Compound  Case  Method  Remark  Ea,app (from the gas-phase reactant) [eV]
the reaction MoF6* → MoF5* + F* on Mo(110) precovered with 10.7 O per nm²  1.12 nm² cell  RPBE//rev-vdW-DF2  the layer has a lower arrangement that the search missed; the layer rearranges into a higher form than its reference, and a lower one may exist; any barrier to entering the layer is left out  0.20